Computed values

Be2SnSiAs4 in I-4 by r²SCAN → enthalpy of formation -0.26 eV/atom
LuNbO3 in P-1 by r²SCAN → average volume per atom 12.3 Å³/atom
Mn₂CdSn in I4/mmm by r2SCAN+rVV10 → calculated band gap 0.00 eV
CoIr₂S₅ in P2₁/m by r2SCAN+rVV10 → density 7.40 g cm⁻³, energy above the convex hull of competing phases 26 meV per atom, atomisation energy per atom 4.96 eV/atom
BiGaZrO₅ in Pnma by the learned potential PET-MAD, at its own relaxed structure and not DFT's → mean atomic volume of the MLFF-optimized structure 13.00 Å³/atom, MLFF-predicted E_form after MLFF relaxation -2.378 eV/atom, MLIP energy above competing phases (MLIP-relaxed structures) 94 meV per atom
PdScTe₃ in Cmcm by r2SCAN+rVV10 → density 6.18 g cm⁻³, energy above the convex hull of competing phases 151 meV per atom, atomisation energy per atom 3.98 eV/atom, N(E_F) 0.42 per eV per atom
ZnScGaZrN4 in R3m by r²SCAN → shear elastic modulus 114 GPa, elastic modulus (E) 286 GPa
PtAu₂ZrO₅ in C2 by r²SCAN → net magnetization 0.00 μB/atom
K₄MgTi₃S₈ in R-3m, u: 5.3, j: 0.68, double counting: fixed, bands: r2scan, kelvin: 600 by r2SCAN+DMFT at 600 K with U = 5.3 eV, J = 0.68 eV and a fixed double counting, paramagnetic → DMFT gap in the paramagnetic phase 0.0 eV, maximum persistent local magnetic moment along one axis in the paramagnetic state (DMFT) 0.41 μ_B, maximum root-mean-square z component of the instantaneous local moment in DMFT 1.47 μ_B
Mo2PN4 in Fd-3m by r2SCAN+rVV10 → net magnetization 0.00 μB/atom
Mn5TeCl9 in P21212, transition: Néel by r2SCAN linear response (remark: probably too high) → width of the magnon spectrum calculated by linear response 25 meV
Sc₄O₅ in I4/m, (101) slab by r²SCAN → surface formation energy 1.50 J m⁻²
potassium ferrite in Pna2₁ by HSE → calculated E_g^dir 4.78 eV, density 3.24 g cm⁻³, energy above the convex hull of competing phases -79 meV per atom
NaAlTe₂ in C2 by HSE → calculated band gap 2.66 eV
aluminum vanadate in F-43m, (101) slab by r²SCAN (remark: perhaps lowered by a distortion) → surface formation energy 0.80 J m⁻²
LiTlBr₄ in I-4, (213) slab by r2SCAN+rVV10 → surface formation energy 0.22 J m⁻²